Computed values

## Al5 As1 Ga1 P5 (space group R3)
HSE06 results
remark: doubtful: it includes the strain energy of another functional's geometry
energy of mixing from Ga6AsP5 and Al6AsP5 in the R3 structure: 2.898 meV/atom